Calculated properties

gaseous AuCl(CNMe), name: chloro(methyl isocyanide)gold
functional: binary-encounter-Bethe (BEB) theory on Hartree-Fock orbitals with an ωB97M-V threshold
remark: not checked against measurements; Hartree-Fock's electronic state may differ from DFT's
electron collisional ionisation rate coefficient in a Maxwellian plasma with kT_e = 2 eV: 5.1e-16 m³/s
electron collisional ionisation rate coefficient in a Maxwellian plasma with kT_e = 3 eV: 3.7e-15 m³/s
electron collisional ionisation rate coefficient in a Maxwellian plasma with kT_e = 5 eV: 2.2e-14 m³/s
electron collisional ionisation rate coefficient in a Maxwellian plasma with kT_e = 10 eV: 1.1e-13 m³/s

gaseous PN, name: phosphorus mononitride
functional: binary-encounter-Bethe (BEB) theory on Hartree-Fock orbitals with an ωB97M-V threshold
remark: not checked against measurements
electron collisional ionisation rate coefficient in a Maxwellian plasma with kT_e = 2 eV: 8.7e-17 m³/s
electron collisional ionisation rate coefficient in a Maxwellian plasma with kT_e = 3 eV: 8.7e-16 m³/s
electron collisional ionisation rate coefficient in a Maxwellian plasma with kT_e = 5 eV: 6.4e-15 m³/s
electron collisional ionisation rate coefficient in a Maxwellian plasma with kT_e = 10 eV: 3.4e-14 m³/s

gaseous AlH(OEt), name: ethoxohydridoaluminium
functional: binary-encounter-Bethe (BEB) theory on Hartree-Fock orbitals with an ωB97M-V threshold
remark: not checked against measurements
electron collisional ionisation rate coefficient in a Maxwellian plasma with kT_e = 2 eV: 5.7e-16 m³/s
electron collisional ionisation rate coefficient in a Maxwellian plasma with kT_e = 3 eV: 3.2e-15 m³/s
electron collisional ionisation rate coefficient in a Maxwellian plasma with kT_e = 5 eV: 1.7e-14 m³/s
electron collisional ionisation rate coefficient in a Maxwellian plasma with kT_e = 10 eV: 7.7e-14 m³/s

gaseous FeS, name: iron monosulfide
functional: binary-encounter-Bethe (BEB) theory on Hartree-Fock orbitals with an ωB97M-V threshold
remark: not checked against measurements; Hartree-Fock's electronic state may differ from DFT's
electron collisional ionisation rate coefficient in a Maxwellian plasma with kT_e = 2 eV: 4.6e-16 m³/s
electron collisional ionisation rate coefficient in a Maxwellian plasma with kT_e = 3 eV: 2.9e-15 m³/s
electron collisional ionisation rate coefficient in a Maxwellian plasma with kT_e = 5 eV: 1.5e-14 m³/s
electron collisional ionisation rate coefficient in a Maxwellian plasma with kT_e = 10 eV: 6e-14 m³/s

gaseous Ba(OH), name: hydroxobarium
functional: binary-encounter-Bethe (BEB) theory on Hartree-Fock orbitals with an ωB97M-V threshold
remark: not checked against measurements; too low, as an outer core shell is left out
electron collisional ionisation rate coefficient in a Maxwellian plasma with kT_e = 2 eV: 1e-14 m³/s
electron collisional ionisation rate coefficient in a Maxwellian plasma with kT_e = 3 eV: 2.7e-14 m³/s
electron collisional ionisation rate coefficient in a Maxwellian plasma with kT_e = 5 eV: 6.3e-14 m³/s
electron collisional ionisation rate coefficient in a Maxwellian plasma with kT_e = 10 eV: 1.4e-13 m³/s

gaseous ZnEt(nBu), name: butyl(ethyl)zinc
functional: binary-encounter-Bethe (BEB) theory on Hartree-Fock orbitals with an ωB97M-V threshold
remark: not checked against measurements
electron collisional ionisation rate coefficient in a Maxwellian plasma with kT_e = 2 eV: 4.9e-16 m³/s
electron collisional ionisation rate coefficient in a Maxwellian plasma with kT_e = 3 eV: 3.8e-15 m³/s
electron collisional ionisation rate coefficient in a Maxwellian plasma with kT_e = 5 eV: 2.4e-14 m³/s
electron collisional ionisation rate coefficient in a Maxwellian plasma with kT_e = 10 eV: 1.3e-13 m³/s

gaseous SnCl(OMe), name: chloro(methoxo)tin
functional: binary-encounter-Bethe (BEB) theory on Hartree-Fock orbitals with an ωB97M-V threshold
remark: not checked against measurements
electron collisional ionisation rate coefficient in a Maxwellian plasma with kT_e = 2 eV: 2.7e-16 m³/s
electron collisional ionisation rate coefficient in a Maxwellian plasma with kT_e = 3 eV: 2.3e-15 m³/s
electron collisional ionisation rate coefficient in a Maxwellian plasma with kT_e = 5 eV: 1.6e-14 m³/s
electron collisional ionisation rate coefficient in a Maxwellian plasma with kT_e = 10 eV: 8e-14 m³/s

gaseous EtCHO, name: propanal
functional: binary-encounter-Bethe (BEB) theory on Hartree-Fock orbitals with an ωB97M-V threshold
remark: not checked against measurements
electron collisional ionisation rate coefficient in a Maxwellian plasma with kT_e = 2 eV: 1.2e-16 m³/s
electron collisional ionisation rate coefficient in a Maxwellian plasma with kT_e = 3 eV: 1.1e-15 m³/s
electron collisional ionisation rate coefficient in a Maxwellian plasma with kT_e = 5 eV: 8.2e-15 m³/s
electron collisional ionisation rate coefficient in a Maxwellian plasma with kT_e = 10 eV: 5e-14 m³/s

gaseous GaMe(NH2)2, name: diamido(methyl)gallium
functional: binary-encounter-Bethe (BEB) theory on Hartree-Fock orbitals with an ωB97M-V threshold
remark: not checked against measurements
electron collisional ionisation rate coefficient in a Maxwellian plasma with kT_e = 2 eV: 3.2e-16 m³/s
electron collisional ionisation rate coefficient in a Maxwellian plasma with kT_e = 3 eV: 2.4e-15 m³/s
electron collisional ionisation rate coefficient in a Maxwellian plasma with kT_e = 5 eV: 1.5e-14 m³/s
electron collisional ionisation rate coefficient in a Maxwellian plasma with kT_e = 10 eV: 7.5e-14 m³/s

gaseous PMe2(NHMe), name: dimethyl(methylamino)phosphine
functional: binary-encounter-Bethe (BEB) theory on Hartree-Fock orbitals with an ωB97M-V threshold
remark: not checked against measurements
electron collisional ionisation rate coefficient in a Maxwellian plasma with kT_e = 2 eV: 5.3e-16 m³/s
electron collisional ionisation rate coefficient in a Maxwellian plasma with kT_e = 3 eV: 3.6e-15 m³/s
electron collisional ionisation rate coefficient in a Maxwellian plasma with kT_e = 5 eV: 2.1e-14 m³/s
electron collisional ionisation rate coefficient in a Maxwellian plasma with kT_e = 10 eV: 1e-13 m³/s

gaseous InH2F, name: fluorodihydridoindium
functional: binary-encounter-Bethe (BEB) theory on Hartree-Fock orbitals with an ωB97M-V threshold
remark: not checked against measurements
electron collisional ionisation rate coefficient in a Maxwellian plasma with kT_e = 2 eV: 7e-17 m³/s
electron collisional ionisation rate coefficient in a Maxwellian plasma with kT_e = 3 eV: 7.1e-16 m³/s
electron collisional ionisation rate coefficient in a Maxwellian plasma with kT_e = 5 eV: 5.4e-15 m³/s
electron collisional ionisation rate coefficient in a Maxwellian plasma with kT_e = 10 eV: 3.1e-14 m³/s

gaseous IrH(CO)3, name: tricarbonylhydridoiridium
functional: binary-encounter-Bethe (BEB) theory on Hartree-Fock orbitals with an ωB97M-V threshold
remark: not checked against measurements; Hartree-Fock's electronic state may differ from DFT's
electron collisional ionisation rate coefficient in a Maxwellian plasma with kT_e = 2 eV: 4e-16 m³/s
electron collisional ionisation rate coefficient in a Maxwellian plasma with kT_e = 3 eV: 2.8e-15 m³/s
electron collisional ionisation rate coefficient in a Maxwellian plasma with kT_e = 5 eV: 1.7e-14 m³/s
electron collisional ionisation rate coefficient in a Maxwellian plasma with kT_e = 10 eV: 8.6e-14 m³/s

gaseous Mo(CO)4(NMe3), name: tetracarbonyl(trimethylamine)molybdenum
functional: binary-encounter-Bethe (BEB) theory on Hartree-Fock orbitals with an ωB97M-V threshold
remark: not checked against measurements; Hartree-Fock's electronic state may differ from DFT's
electron collisional ionisation rate coefficient in a Maxwellian plasma with kT_e = 2 eV: 1.6e-15 m³/s
electron collisional ionisation rate coefficient in a Maxwellian plasma with kT_e = 3 eV: 7.9e-15 m³/s
electron collisional ionisation rate coefficient in a Maxwellian plasma with kT_e = 5 eV: 3.8e-14 m³/s
electron collisional ionisation rate coefficient in a Maxwellian plasma with kT_e = 10 eV: 1.7e-13 m³/s

gaseous BiF5, name: bismuth pentafluoride
functional: binary-encounter-Bethe (BEB) theory on Hartree-Fock orbitals with an ωB97M-V threshold
remark: not checked against measurements
electron collisional ionisation rate coefficient in a Maxwellian plasma with kT_e = 2 eV: 6.3e-18 m³/s
electron collisional ionisation rate coefficient in a Maxwellian plasma with kT_e = 3 eV: 1.5e-16 m³/s
electron collisional ionisation rate coefficient in a Maxwellian plasma with kT_e = 5 eV: 2.4e-15 m³/s
electron collisional ionisation rate coefficient in a Maxwellian plasma with kT_e = 10 eV: 2.5e-14 m³/s

gaseous ZrCl(NH2), name: amidochlorozirconium
functional: binary-encounter-Bethe (BEB) theory on Hartree-Fock orbitals with an ωB97M-V threshold
remark: not checked against measurements; Hartree-Fock's electronic state may differ from DFT's; a ground state's spin is unsure
electron collisional ionisation rate coefficient in a Maxwellian plasma with kT_e = 2 eV: 1.1e-15 m³/s
electron collisional ionisation rate coefficient in a Maxwellian plasma with kT_e = 3 eV: 5.4e-15 m³/s
electron collisional ionisation rate coefficient in a Maxwellian plasma with kT_e = 5 eV: 2.4e-14 m³/s
electron collisional ionisation rate coefficient in a Maxwellian plasma with kT_e = 10 eV: 9.6e-14 m³/s

gaseous SiCl2(OSiH3), name: dichloro(siloxo)silicon
functional: binary-encounter-Bethe (BEB) theory on Hartree-Fock orbitals with an ωB97M-V threshold
remark: not checked against measurements
electron collisional ionisation rate coefficient in a Maxwellian plasma with kT_e = 2 eV: 2.8e-16 m³/s
electron collisional ionisation rate coefficient in a Maxwellian plasma with kT_e = 3 eV: 2.3e-15 m³/s
electron collisional ionisation rate coefficient in a Maxwellian plasma with kT_e = 5 eV: 1.6e-14 m³/s
electron collisional ionisation rate coefficient in a Maxwellian plasma with kT_e = 10 eV: 9.1e-14 m³/s

gaseous CHCl3, name: trichloromethane
functional: binary-encounter-Bethe (BEB) theory on Hartree-Fock orbitals with an ωB97M-V threshold
remark: not checked against measurements
electron collisional ionisation rate coefficient in a Maxwellian plasma with kT_e = 2 eV: 1.5e-16 m³/s
electron collisional ionisation rate coefficient in a Maxwellian plasma with kT_e = 3 eV: 1.6e-15 m³/s
electron collisional ionisation rate coefficient in a Maxwellian plasma with kT_e = 5 eV: 1.2e-14 m³/s
electron collisional ionisation rate coefficient in a Maxwellian plasma with kT_e = 10 eV: 7.2e-14 m³/s

gaseous InOCl, name: chlorooxoindium
functional: binary-encounter-Bethe (BEB) theory on Hartree-Fock orbitals with an ωB97M-V threshold
remark: not checked against measurements
electron collisional ionisation rate coefficient in a Maxwellian plasma with kT_e = 2 eV: 2.8e-16 m³/s
electron collisional ionisation rate coefficient in a Maxwellian plasma with kT_e = 3 eV: 2.1e-15 m³/s
electron collisional ionisation rate coefficient in a Maxwellian plasma with kT_e = 5 eV: 1.3e-14 m³/s
electron collisional ionisation rate coefficient in a Maxwellian plasma with kT_e = 10 eV: 6.2e-14 m³/s

gaseous MoCl5(NHMe2), name: pentachloro(dimethylamine)molybdenum
functional: binary-encounter-Bethe (BEB) theory on Hartree-Fock orbitals with an ωB97M-V threshold
remark: not checked against measurements; its ionization threshold is unsure; Hartree-Fock's electronic state may differ from DFT's
electron collisional ionisation rate coefficient in a Maxwellian plasma with kT_e = 2 eV: 4.2e-16 m³/s
electron collisional ionisation rate coefficient in a Maxwellian plasma with kT_e = 3 eV: 4e-15 m³/s
electron collisional ionisation rate coefficient in a Maxwellian plasma with kT_e = 5 eV: 3e-14 m³/s
electron collisional ionisation rate coefficient in a Maxwellian plasma with kT_e = 10 eV: 1.7e-13 m³/s

gaseous TiCpMe3, name: (cyclopentadienyl)trimethyltitanium
functional: binary-encounter-Bethe (BEB) theory on Hartree-Fock orbitals with an ωB97M-V threshold
remark: not checked against measurements; Hartree-Fock's electronic state may differ from DFT's
electron collisional ionisation rate coefficient in a Maxwellian plasma with kT_e = 2 eV: 7.1e-16 m³/s
electron collisional ionisation rate coefficient in a Maxwellian plasma with kT_e = 3 eV: 5.3e-15 m³/s
electron collisional ionisation rate coefficient in a Maxwellian plasma with kT_e = 5 eV: 3.2e-14 m³/s
electron collisional ionisation rate coefficient in a Maxwellian plasma with kT_e = 10 eV: 1.6e-13 m³/s

gaseous MoOS2, name: oxodisulfidomolybdenum
functional: binary-encounter-Bethe (BEB) theory on Hartree-Fock orbitals with an ωB97M-V threshold
remark: not checked against measurements; Hartree-Fock's electronic state may differ from DFT's
electron collisional ionisation rate coefficient in a Maxwellian plasma with kT_e = 2 eV: 4.6e-16 m³/s
electron collisional ionisation rate coefficient in a Maxwellian plasma with kT_e = 3 eV: 3.5e-15 m³/s
electron collisional ionisation rate coefficient in a Maxwellian plasma with kT_e = 5 eV: 2.1e-14 m³/s
electron collisional ionisation rate coefficient in a Maxwellian plasma with kT_e = 10 eV: 9.8e-14 m³/s

gaseous thiophene
functional: binary-encounter-Bethe (BEB) theory on Hartree-Fock orbitals with an ωB97M-V threshold
remark: not checked against measurements
electron collisional ionisation rate coefficient in a Maxwellian plasma with kT_e = 2 eV: 4.9e-16 m³/s
electron collisional ionisation rate coefficient in a Maxwellian plasma with kT_e = 3 eV: 3.3e-15 m³/s
electron collisional ionisation rate coefficient in a Maxwellian plasma with kT_e = 5 eV: 1.9e-14 m³/s
electron collisional ionisation rate coefficient in a Maxwellian plasma with kT_e = 10 eV: 8.8e-14 m³/s

gaseous ZnCl2(OH2), name: aquadichlorozinc
functional: binary-encounter-Bethe (BEB) theory on Hartree-Fock orbitals with an ωB97M-V threshold
remark: not checked against measurements
electron collisional ionisation rate coefficient in a Maxwellian plasma with kT_e = 2 eV: 2.3e-16 m³/s
electron collisional ionisation rate coefficient in a Maxwellian plasma with kT_e = 3 eV: 2.1e-15 m³/s
electron collisional ionisation rate coefficient in a Maxwellian plasma with kT_e = 5 eV: 1.5e-14 m³/s
electron collisional ionisation rate coefficient in a Maxwellian plasma with kT_e = 10 eV: 7.7e-14 m³/s

gaseous TiCl2(NMe2), name: dichloro(dimethylamido)titanium
functional: binary-encounter-Bethe (BEB) theory on Hartree-Fock orbitals with an ωB97M-V threshold
remark: not checked against measurements; its ionization threshold is unsure; Hartree-Fock's electronic state may differ from DFT's
electron collisional ionisation rate coefficient in a Maxwellian plasma with kT_e = 2 eV: 3.9e-16 m³/s
electron collisional ionisation rate coefficient in a Maxwellian plasma with kT_e = 3 eV: 3.1e-15 m³/s
electron collisional ionisation rate coefficient in a Maxwellian plasma with kT_e = 5 eV: 2.1e-14 m³/s
electron collisional ionisation rate coefficient in a Maxwellian plasma with kT_e = 10 eV: 1.1e-13 m³/s